DFT results

Formula & Case & Method & Remark & A_iso(²⁵Mg) [MHz] & Axial component b of the ²⁵Mg hyperfine tensor (A_∥ = A_iso + 2b) [MHz] \\
\hline
magnesium monoxide & S at the O position (SO), charge +3, spin 1/2, about C1 symmetry, nucleus: Mg with 5 O at 1.91 to 2.17 Å and 1 S at 2.35 Å, 2.35 Å from the atom with the most spin & DD-PBE0 on HSE06 geometries & this charge is never the stable one; the isotropic part lacks core polarization & 3.46 & -0.50 \\